Calculated properties

compound; symmetry; system; functional; result
nickel cobaltite (NiCo2O4); I4_1/amd; Pt incorporated on the Ni sublattice (Pt(Ni)), 1 of 4 replaced; vdW-DF; "electronic DOS in a window of about ±0.4 eV centered on the Fermi energy 0.637 states/eV per atom; spin polarization near the Fermi level -37.89 %; net spin magnetisation per cell 7.153 Bohr magnetons; maximum atom-resolved spin moment 1.326 Bohr magnetons"
Hf2NbC3; P-3m1; neutral Nb-on-Hf antisite defect (Nb(Hf)), 24-atom supercell; TASK; electronic DOS in a window of about ±0.4 eV centered on the Fermi energy 0.226 states/eV per atom
NbNi2Si2; I4/mmm; neutral Nb-on-Ni antisite defect (Nb(Ni)), 25-atom supercell; r²SCAN; electronic DOS in a window of about ±0.4 eV centered on the Fermi energy 0.465 states/eV per atom
La3Cu; Pnma; Sr incorporated on the La sublattice (Sr(La)) (15-fold site), 1 of 24 replaced; r²SCAN; electronic DOS in a window of about ±0.4 eV centered on the Fermi energy 1.183 states/eV per atom
L12 Pt3Ag; Pm-3m; Ir substituting for Ag, 1 in 8; r²SCAN+SOC; electronic DOS in a window of about ±0.4 eV centered on the Fermi energy 0.937 states/eV per atom
CuGePS; R3m; -; r²SCAN; electronic DOS in a window of about ±0.4 eV centered on the Fermi energy 0.088 states/eV per atom
α-molybdenum diboride; -; -; r²SCAN+D3(BJ)+SOC; electronic DOS in a window of about ±0.4 eV centered on the Fermi energy 0.463 states/eV per atom
MoRu4Ni3; Pmm2; -; AM05; electronic DOS in a window of about ±0.4 eV centered on the Fermi energy 1.162 states/eV per atom